First-principles data

crystal  space group  method  remark  direction-averaged hole mass mh (harmonic mean) [m_e]
tetragonal CaHfPb2O6  P4mm, no. 99  TASK  doubtful  1.775